Calculated properties

At the r²SCAN+rVV10 level, the band of the bend of SiH bonded to three Si (8 modes per cell) at the reacting site after the step BCl3(g) → BCl2* + Cl* (at two bonded surface atoms (bare Si and bare Si)) on otherwise H-covered Si(110) (1.3 nm² cell) (remark: the product may have lower forms) shows a harmonic wavenumber of the band's lowest mode of 594 cm-1 and a harmonic wavenumber of the band's highest mode of 653 cm-1.
According to r²SCAN+rVV10, the band of the rock of CH3 bonded to O (mixed with the O-C stretch of CH3 bonded to O; 5 modes per cell) at the reacting site after the step O-H* + O-Hf(OMe)3* → (O)2Hf(OMe)2* + MeOH (earlier: Hf(OMe)4 monomer binds at O-H and loses OMe as MeOH) on a-SiO$_{2}$ surface at a coverage of 4.1 OH/nm² (1.5 nm² surface cell) (remark: such values missed their lab check in r2SCAN+rVV10; one small patch, and a learned potential made the glass; the product may have lower forms) has a harmonic wavenumber of the band's lowest mode of 1168 cm-1 and a harmonic wavenumber of the band's highest mode of 1195 cm-1.